ScBiO₂I₂ [P4mm, no. 99]
functional: rVV10
remark: doubtful
hole mass (harmonic mean over directions): 0.651 m_e

Mn2FePb [F-43m]
functional: DFT-LDA
remark: not the ground state
density of states within about 0.2 eV of the Fermi level: 1.361 states/eV per atom
mean Fermi velocity: 2.009 10⁵ m/s
spin polarisation near the Fermi level: -50.28 %
largest spin moment on one atom: 3.317 μB